Simulation summary

We ran r2SCAN+SOC on InAl4Sb4P (Cm) and found that its E_form is -0.3 eV/atom.
We ran vdW-DF3-opt1 on Zr2PtS3Te3 (Cm) and found that its E_form is -1.0 eV/atom.
We ran TM on ScYSi (I4/mmm) (remark: doubtful: it includes the strain energy of another functional's geometry) and found that its E_form is -0.7 eV/atom.
When PdMgO3 (P6_322) is calculated with HSE06 (remark: doubtful: it includes the strain energy of another functional's geometry), the E_form is -1.2 eV/atom.
We ran r2SCAN+rVV10 on AlMn2Fe2 (R-3m) and found that its E_form is -0.1 eV/atom.
When Ag5Ti (P4/mmm) is calculated with PET-OMat-S (machine-learned potential), the E_form is 0.0 eV/atom.
We ran PBEsol on Li2BaS2 (I4/mmm) and found that its E_form is -1.7 eV/atom.
We ran MACE-MPA-0 (machine-learned potential) on CoCu7 (Fm-3m) (remark: not the ground state) and found that its E_form is 0.1 eV/atom.
We ran SevenNet-l3i5 (machine-learned potential) on Ag3PdN (Pm-3m) and found that its E_form is 0.6 eV/atom.
We ran r²SCAN on KC4N3 (P-1) and found that its E_form is 0.0 eV/atom.
When Cu4Sc3Si2 (P-62m) is calculated with r²SCAN, the E_form is -0.6 eV/atom.
When VRuFe4 (F-43m) is calculated with TPSS (remark: doubtful: it includes the strain energy of another functional's geometry), the E_form is 0.1 eV/atom.
When SnPd3Mg2 (P-3m1) is calculated with optB88-vdW, the E_form is -0.7 eV/atom.
We ran TM on W2IrNi (P4/mmm) and found that its E_form is -0.1 eV/atom.
When InRb2CsBr3Cl (Pm) is calculated with LDA, the E_form is -2.0 eV/atom.
We ran r²SCAN on AlZnPd4Zr2 (P-3m1) and found that its E_form is -0.8 eV/atom.